{"formula": "ordered Zr0.5Ti0.5Pd7", "sg": "P4/mmm", "case": "neutral missing palladium atom (v_{Pd}) (site 2 of 5), simulation box of 32 atoms", "xc": "r2SCAN", "mean outward shift of the defect site's first shell of neighbours [Å]": -0.019, "largest shift of a host atom [Å]": 0.027}
{"formula": "ScAsSe", "sg": "I4/mmm", "case": "neutral missing arsenic atom (v_{As}), simulation box of 30 atoms", "xc": "r2SCAN", "mean outward shift of the defect site's first shell of neighbours [Å]": -0.073, "largest shift of a host atom [Å]": 0.170}
{"formula": "BiSc2NaO6", "sg": "R3", "case": "neutral sodium on the bismuth site (Na_{Bi}), simulation box of 40 atoms", "xc": "r2SCAN", "mean outward shift of the defect site's first shell of neighbours [Å]": 0.185, "largest shift of a host atom [Å]": 0.272}
{"formula": "ordered Hf0.5Ti0.25Zr0.25O2", "sg": "I-4", "case": "neutral hafnium on the zirconium site (Hf_{Zr}), simulation box of 48 atoms", "xc": "r2SCAN", "mean outward shift of the defect site's first shell of neighbours [Å]": -0.011, "largest shift of a host atom [Å]": 0.011}
{"formula": "Al2CdS3Se", "sg": "P1", "case": "neutral sulfur on the selenium site (S_{Se}), simulation box of 35 atoms", "xc": "r2SCAN", "mean outward shift of the defect site's first shell of neighbours [Å]": -0.055, "largest shift of a host atom [Å]": 0.069}
{"formula": "ordered In2S1.5Se1.5", "sg": "Cm", "case": "neutral missing indium atom (v_{In}) (site 1 of 4), simulation box of 30 atoms", "xc": "HSE06", "mean outward shift of the defect site's first shell of neighbours [Å]": -0.445, "largest shift of a host atom [Å]": 1.942}
{"formula": "AlZnYLa", "sg": "F-43m", "case": "neutral missing lanthanum atom (v_{La}), simulation box of 32 atoms", "xc": "r2SCAN", "mean outward shift of the defect site's first shell of neighbours [Å]": -0.798, "largest shift of a host atom [Å]": 1.130}
{"formula": "PtSbAs", "sg": "P2_13", "case": "neutral arsenic on the platinum site (As_{Pt}), simulation box of 48 atoms", "xc": "r2SCAN", "mean outward shift of the defect site's first shell of neighbours [Å]": 0.107, "largest shift of a host atom [Å]": 0.125}